First-principles data

| Formula | Space group | System | Method | V/N [Å3/atom] |
|---|---|---|---|---|
| Ir₂Mn | Cmmm | under uniaxial strain of +1.2% in the [010] direction | PBEsol | 13.3 |
| ordered Zr₀.₅Ti₀.₅Te₂ | P2/m | (100) plane strained biaxially by +1.2% | LDA | 27.4 |